* ferroelectric orthorhombic HfO2, W_Hf center, charge +1, spin 1/2, about C1 symmetry, nucleus: Hf with 7 O at 2.02 to 2.24 Å, 3.39 Å from the atom with the most spin: HSE06 (remark: the electron may be partly the host's own) net spin within the atom's Voronoi cell 0.005 electrons, d-orbital spin population in the atom's PAW sphere 0.004 electrons
* tetragonal ordered In0.5Al0.5P [P-4m2, No. 115], As_i center, chemical potentials referenced to the elemental phases: r2SCAN with HSE06 band edges (remark: a lower state may be missing; not checked against measurements) formation energy with the Fermi level at midgap 3.29 eV, most stable charge state with the Fermi level at midgap 0.00 e
* diamond cubic Si [Fd-3m], Ge on Si's site next to Se on Si's site, net spin 1 μB at charge +1 and 0 μB at charge 0: HSE06 (remark: such values missed their lab check) relaxation energy in charge state +1, from the equilibrium geometry of charge state 0 0.02 eV, Huang–Rhys factor on the q = +1 potential energy surface, starting from the q = 0 structure 0.54, effective mode energy in charge state +1, one-dimensional +1/0 configuration coordinate 35 meV, relaxation energy in charge state 0, from the equilibrium geometry of charge state +1 0.02 eV, Huang–Rhys factor on the q = 0 potential energy surface, starting from the q = +1 structure 0.53, effective mode energy in charge state 0, one-dimensional +1/0 configuration coordinate 34 meV
* P segregated to the Σ11 (332)[1-10] symmetric tilt GB in face-centred cubic Cu, substituted for Cu, areal solute concentration 0.83 atoms/nm²: r2SCAN shortest P-Cu contact 2.30 angstrom, q_Bader(P solute) -0.58 e, grain boundary expansion relative to the clean boundary, measured along the boundary normal -0.02 angstrom
* RhCl(PF3)2 adsorbed on the Rh(211) surface precovered with 7.3 × 10^14 CO/cm², supercell area of 1.78 nm²: r2SCAN+rVV10//rev-vdW-DF2 (remark: the same calculation in rev-vdW-DF2 missed its lab check on clean surfaces; it may split as it lands; the slab's lower magnetic state isn't used) ΔE_ads (negative for stable adsorption) -3.79 eV
* O vacancy near the interface of monoclinic HfO2 with its (001) face on amorphous SiO2, 0.6 Å into the amorphous SiO2 from interface 1, total charge +2, reaction: H in the O vacancy + H on a nearby anion → the vacancy + H2: r2SCAN + harmonic transition-state theory (remark: one path at one site in one model; only H's modes are counted, with one too many at the saddle; no tunnelling; not checked against measurements) H/D KIE for the forward step at 125 °C 1.2, H/D KIE for the forward step at 400 °C 1.1, reverse H/D kinetic isotope effect at 125 °C 0.6, reverse H/D kinetic isotope effect at 400 °C 0.9
* amorphous SiO2 with an areal OH density of 4.1 groups/nm², reaction O-H* + O-Fe(C5H5)* → (O)2Fe* + CpH (later ligand exchange; following O-H* + FeCp2 → O-Fe(C5H5)* + CpH; the grafted Fe is bonded to one O and one OH of the surface), 1.45 nm² supercell: rev-vdW-DF2//r2SCAN+rVV10 (remark: not checked against measurements; one patch of a glass that a learned potential made) ΔEr at the best site identified, products at infinite separation 1.61 eV
* hydroxylated m-ZrO2 (001) surface, bridging OH density 7.5 nm⁻², following replacement of 3.7 OH nm⁻² by Cl, 1.07 nm² supercell: r2SCAN+rVV10 (remark: from a provisional projection) baseline mean ICOHP per surviving Zr–O back bond, prior to modification, surface Zr that goes on to bond 1 added Cl -4.47 eV, average Zr-O back-bond ICOHP after surface modification (unbroken bonds, surface Zr with 1 added Cl) -4.51 eV
* zinc-blende GaP [F-43m, No. 216], Si_Ga-Vac_P associate, charge -1, spin 1/2, about C1 symmetry, nucleus: Ga with 4 P at 2.35 to 2.37 Å, 4.0 Å from the atom with the most spin: HSE06 (remark: a lower, rearranged state exists) net spin within the atom's Voronoi cell 0.024 electrons, PAW-sphere s spin population of the atom 0.007 electrons, PAW-sphere p spin population of the atom 0.012 electrons, d-orbital spin population in the atom's PAW sphere 0.004 electrons
* zinc-blende Ge0.5Si0.5, Na_Ge center: r2SCAN (remark: the spin is unsure) no. of unpaired electrons for defect charge 0 1, Na site-projected magnetic moment inside the PAW augmentation sphere, defect charge 0 0.01 μ_B
* bilayer of GaSe-type Ga2SSe (Se-Ga-Ga-S from the bottom) on GaSe sliding from AbbA BccB to AbbA CaaC stacking, stacking notation starts at the bottom, capitals mark anions, common in-plane lattice imposed on the layers: optB86b-vdW (remark: not checked against measurements) in-plane lattice parameter a 3.727 angstrom, change in the electrostatic potential step (top vacuum minus bottom vacuum) 48.0 mV, switchable vertical polarization in 2D (half the absolute difference in areal dipole density between the two states) 0.212 pC/m
* bare Mo(110) surface, band of the C-H stretch of CH bonded to two C and N (2 modes per cell) at the reacting site after the step SiH3(NiPr2) → SiH3* + NiPr2*, 1.1 nm² surface cell: PBEsol (remark: not checked against measurements; the product may have lower forms) integrated IR absorption intensity per cell, polarised along the surface normal 67 km/mol
* C2H5* dissociation into CH3* and CH2* on the Co/Si-terminated CoSi2(110) surface: harmonic transition-state theory on optB88-vdW//rev-vdW-DF2 (remark: the same calculation in rev-vdW-DF2 missed its lab check on barriers) lg(k_fwd/s⁻¹) at 200 °C -2.7, lg(k_fwd/s⁻¹) at 300 °C 0.0, lg(k_fwd/s⁻¹) at 400 °C 1.9, log10 of the reverse rate constant in s⁻¹ at 300 °C, per site at unit coverages -2.3
* AlN(10-10), with one F on each top Al and one H on each top N, Cl atom (in ClH2Si; bonded to Si) of reacted SiH2Cl2 (split into ClFH2Si (with F from the slab, with no bond to the surface) and Cl (on Al)), θ = 1.08 nm⁻²: r2SCAN ΔSCF on r2SCAN+rVV10 geometries (remark: its lab check passed, but had no case like this; other products may be lower) Cl 2p3/2 BE (vs. E_vac of the adsorbate-free surface, one-point calibration to experiment) 206.29 eV
* B1 MgO, B_Mg-Ti_Mg associate, charge -1, Cs symmetry, atom: the defect's B, with 1 O, 1 Ti and 2 Mg as neighbours: r2SCAN on-site IFC along the stiffest principal axis (rest of the lattice fixed) 26.1 eV/Å², on-site IFC (intermediate axis, other atoms fixed) 9.33 eV/Å², on-site IFC (softest axis, other atoms fixed) 6.44 eV/Å²
* amorphous InGaO_x (In/Ga = 3/1), In atom (bonded to 6 O; 2.59 Å from the defect) at interstitial H (charge -1; as a hydroxyl; nearest metals In at 2.6 Å, In at 2.6 Å, In at 3.0 Å, In at 3.0 Å and Ga at 3.2 Å): r2SCAN (remark: not checked against measurements; a learned potential made the glass; it may ionize in a larger cell; metals trap two of the electrons, and in HSE06 such forms are almost never as stable as charge +1; includes a lasting rearrangement of the glass; without the cell's charged background, about 0.2 eV higher per unit of positive charge; with the core hole its sign may differ) initial-state In 1s core-level shift (CLS) from the mean In binding energy in the defect-free film -0.31 eV, initial-state In 1s core-level binding energy shift relative to the same atom in the defect-free structure 0.10 eV
* hexagonal tantalum nitride TaN [P-62m, No. 189], Ir diffusion via vacancies, on the Ta sublattice, in a pair with one Ta vacancy: r2SCAN (remark: not checked against measurements; may not be converged with the cell's size) vacancy–solute binding energy, positive for attraction 0.07 eV
* the transition state in the aqueous cleavage of the Ge-H bond of GeH2(SiH3)-H (a cluster model of SiGe) by water (helped by H3PO4), 3 further explicit waters, etchant at 1 mol/L, direct path with no adduct; at this point: Ge-O forms, Ge-H breaks and 2 H transfers: B3LYP-D4/C-PCM Ge–H distance to the leaving group 1.817 angstrom, imaginary frequency (absolute value) 710 1/cm, interatomic distance r(Ge-O) for the developing bond 2.258 angstrom, entering group–reaction centre–leaving group angle 174 °
* hydrolysis of the Si–N bond in the silicon nitride cluster model Si(NH2)3-NH2 by water in aqueous solution, +6 explicit H2O, pure H2O, associative: ωB97M-V/SMD//B3LYP-D4 (remark: this method missed its lab check; ωB97M-V's Si-N barriers are far below those from measured etch rates) Gibbs free energy barrier at 25 °C (largest rise from the reactants or any preceding minimum) 71.0 kJ mol⁻¹, log10 k (Eyring, per bond, k in s⁻¹, 25 °C, pure water) 0.4
* underdense amorphous InGaZnO4 of density 5.53 g/cm³, O atom (bonded to 1 In, 1 Ga and 1 Zn; 3.21 Å from the defect) at interstitial H (charge +1; as a hydroxyl; nearest metals Ga at 2.3 Å, Zn at 2.3 Å, Zn at 2.7 Å, Ga at 2.8 Å and In at 3.0 Å): HSE06 on r2SCAN geometries (remark: such values missed their lab check; a learned potential made the glass) ¹⁷O quadrupole coupling constant (C_Q) -4.09 MHz
* ordered Hf0.5Zr0.5O2 [Pc, No. 7], Ag_Hf center, N↑ − N↓ equivalent to 1 μB at q = -2 and 0 μB at q = -3: r2SCAN (remark: such values missed their lab check) emission FWHM at 0 K for electron capture in charge state -2 0.53 eV
* short-circuited CoSi2/o-Hf0.5Zr0.5O2/CoSi2 heterostructure (polar Pca2_1 phase, Si-terminated electrodes, all layers (001)-oriented), t = 10 cation layers, ordered alloy, fluorite CoSi2 strain-matched to the film, abrupt monodomain model, P = 0 for cubic fluorite: TASK on r2SCAN+rVV10 geometries (remark: the same calculation in r2SCAN+rVV10 missed its lab check; the electrode is strained by up to 5.1%; includes any change in the interface's bonding) change in electron Schottky barrier height on polarization reversal (P away from minus toward the electrode) -0.05 eV
* reactant adduct in the vapor-phase ligand-exchange step PtF6 + SiH2Cl2 → PtHF5 + SiHCl2F, 2S+1 = 3: ωB97X-D3(BJ) d(Pt–F) for the bond broken by the reaction 1.86 angstrom, Mayer bond order (MBO) of the Pt–F bond cleaved during the reaction 0.85, d(Si–H) for the bond broken by the reaction 1.47 angstrom, Mayer bond order (MBO) of the Si–H bond cleaved during the reaction 0.94, Pt-H bond distance (bond that forms during the reaction) 3.95 angstrom, Mayer bond order (MBO) of the Pt–H bond created during the reaction 0.00
* short-circuited RuO2(100)/Hf0.5Zr0.5O2(001)/RuO2(100) capacitor with a polar Pca2_1 film and O-terminated electrodes, 8 cation planes thick, ordered alloy, rutile RuO2 strained to fit the film, abrupt single-domain model, polarization counted from cubic fluorite, with 1 O removed for each outermost cation at its top interface, polarized toward the top interface: HSE06 band edges on the r2SCAN+rVV10 line-up (remark: this method missed its lab check; an electrode reconstructed) electron barrier Φe at the interface with negative bound polarization charge 3.97 eV, Φn (P pointing toward the interface) 2.79 eV, hole Schottky barrier height with polarization pointing away from the interface 1.81 eV, hole Schottky barrier height with polarization pointing toward the interface 3.00 eV